Simulation summary

When a gain peak (mostly the antisymmetric N-H stretch of weakly hydrogen-bonded NH2 bonded to Hf and Si) in the infrared difference spectrum (after less before, reacting groups only, field normal to the surface, 20 cm-1 line width) of the step N-H* + HfCl4 → N-HfCl3* + HCl on NH2-terminated α-cristobalite SiO2(101) (4.9 NH2/nm²) (1.6 nm² per periodic cell) is calculated with r²SCAN+rVV10 (remark: such values missed their lab check in r2SCAN+rVV10; one of several forms of this termination; the product may have lower forms), the harmonic wavenumber is 3476 cm-1. We ran rev-vdW-DF2 on the band of the bend of OH bonded to two Hf (the 3rd highest in wavenumber of 6 such; one mode per cell) at the reacting site after the step O-H* + TaCl5 → O-TaCl4* + HCl on hydroxylated monoclinic HfO2(-111) with terminal and bridging OH densities of 2.3 and 2.3 nm⁻² respectively (1.3 nm² per periodic cell) (remark: such values missed their lab check in r2SCAN+rVV10; the product may have lower forms) and found that its harmonic wavenumber is 937 cm-1. We ran r²SCAN+rVV10 on the band of the wag of BH2 bonded to two Ge (one mode per cell) at the reacting site after the step B2H6(g) → BH3* + BH3(g) (at two bonded surface atoms (bare Ge and bare Ge)) on otherwise H-covered Si(110) (1.3 nm² cell) (remark: the product may have lower forms) and found that its harmonic wavenumber is 714 cm-1 and its harmonic wavenumber with D in place of H is 536 cm-1. When the band of the C-H stretch of CH3 bonded to two Si (the 2nd highest in wavenumber of 3 such; one mode per cell) at the reacting site after the step SiMe3(NMe2) → SiMe3* + NMe2* on clean β-Si3N4(0001) surface (1.5 nm² per periodic cell) is calculated with rev-vdW-DF2 (remark: such values missed their lab check in r2SCAN+rVV10; the product may have lower forms), the harmonic wavenumber is 2923 cm-1. We ran rev-vdW-DF2 on the band of the umbrella of CH3 bonded to Si (one mode per cell) at the reacting site before the step SiMe3* → SiMe2* + Me* (earlier: SiMe3(NMe2) dissociates at its bond to NMe2) on Ru(0001) (clean) (1.0 nm² per periodic cell) (remark: such values missed their lab check in r2SCAN+rVV10) and found that its harmonic wavenumber is 1203 cm-1.